DFT results

compound, symmetry, system, method, remark, calculated band gap [eV]
Al2 As2 In1 Sb1, #119, -, HSE03, -, 1.22
CoCuAl2, Fm-3m, -, r2SCAN+rVV10, -, 0.00
(001)-oriented Al1 Ga5 Mg6 surface, #71, 19.2 Å film, r2SCAN meta-GGA, -, 0.00
Ca2AlSi, Amm2, "(010) surface, 6.6 Å film", HSE06 hybrid DFT, -, 0.00
Cu4 La1 Sc1, #191, -, HSE06 hybrid DFT, -, 0.00
(11-20)-oriented Cl6 Cs1 Hg1 In1 surface, #149, 13.5 Å film, DFT (PBEsol), -, 2.96
(10-10)-oriented As1 Ca1 Cu1 surface, #189, 11.7 Å film, HSE06 hybrid DFT, -, 0.44
(100)-oriented N3 Ti4 surface, #139, 4.2 Å film, HISS, -, 0.00
La2GeI2, P-3m1, -, HISS, -, 0.77
(110)-oriented Mg1 Ni2 Ta1 surface, #123, 4.3 Å film, HSE06 hybrid DFT, -, 0.00
Al1 Li1 Se4 Sn1, #74, -, OFR2, -, 0.43
Al2 As1 In1 Sb2, #44, -, HISS, -, 1.83
KSrBi, P63/mmc, "(10-10) surface, 10.2 Å film", HSE06 hybrid DFT, -, 0.00
Be1 Hg3 S2 Te2, #35, -, WC, doubtful: the gap is so narrow that the bands may be crossed or inverted, 0.09
(110)-oriented Cr1 Mo4 surface, #87, 4.9 Å film, HSE06 hybrid DFT, -, 0.00
(100)-oriented Nb1 W8 surface, #139, 19.0 Å film, HSE06 hybrid DFT, -, 0.00